Computed values

| crystal | system | functional | remark | length of the newly formed Si-F bond in the product [Å] | length of the new O-H bond in the product (shorter of two) [Å] | length of the new O-H bond in the product (longer of two) [Å] |
|---|---|---|---|---|---|---|
| amorphous SiO2 surface with an OH density of 4.1 nm⁻² | etch step (*O)2SiF2 + HF(g) → (*O)SiF3 + *OH (HF breaking the Si-O back bond, with a neighbouring group of the surface as the proton's relay; once the site has reacted with 1 HF), Si site, starting bonds (Å): F 1.57, F 1.57, O 1.61, O 1.61, cell 1.45 nm² | r2SCAN+rVV10 | one patch of a glass that a learned potential made; one site of one small amorphous model; the surface is metastable, as it has a lower form | 1.58 | 0.96 | 0.97 |